Computed values

Calculations on diffusion of the pair of substitutional C and a vacancy on Si sites along the Σ11 (113)[1-10] symmetric tilt grain boundary in fluorite CoSi2 with RPBE (remark: not checked against measurements) yield a ΔE_seg (reference: same defect in bulk CoSi2, negative = segregation favored) of -1.82 eV.